Simulation summary

Within PBEsol, Al4CuPt (I422) is found to have a ρ × λ parallel to the c axis of 10.30 10⁻¹⁶ Ω m².
rhombohedral potassium metaniobate (R3m) (at 4 GPa) was studied in PBEsol, where its a-axis length equals 5.609 Å, its unit-cell edge length c equals 6.880 Å, its mass density equals 4.784 g/cm^3, its average distance from each atom to its closest neighbor equals 2.074 Å, its minimum first-shell distance around K equals 2.740 Å and its longest K bond length in the first coordination shell equals 2.875 Å. In the lab, KNbO3 (distorted perovskite, Amm2) at ambient pressure shows a density of 4.62 g/cm³.
AlBN2 (P-4m2) was studied in LDA (remark: doubtful: the cell and its end members may not have kept one structure), where its enthalpy of mixing ΔH_mix from the F-43m end members BN and AlN equals 327.8 meV atom⁻¹.
Within PBE+D3(BJ), 2H-stannic sulfide (+1% biaxial strain in the (0001) plane, other dimensions held) is found to have a directionally averaged hole effective mass (harmonic mean) of 0.481 m0, an E_strained − E_unstrained of 1.865 meV atom⁻¹ and an average in-plane stress (tensile positive) of 1.505 GPa.
Within PBEsol+D3(BJ), Sn3GeO8 (Immm) (remark: doubtful: it includes the strain energy of another functional's geometry) is found to have an enthalpy of mixing ΔH_mix from the P42/mnm end members SnO2 and GeO2 of 31.43 meV atom⁻¹.
rubidium bromide (Fm-3m) (on the lattice of RbI) was studied in GW (G₀W₀@PBE), where its theoretical direct gap E_g,dir equals 6.684 eV. Experiment gives unstrained RbBr (rocksalt, Fm-3m) a band gap of 7.4 eV.
SiGe (P-6m2) was studied in PBEsol, where its θ_D^el equals 448.2 K.
Within PBE, antifluorite dicalcium silicide is found to have a modulus of rigidity (Hill average) of 24.76 GPa, an E_Hill of 60.74 GPa, an elastic stiffness constant C11 of 83.05 GPa, an elastic stiffness constant C12 of 14.01 GPa and an elastic stiffness constant C44 of 19.78 GPa.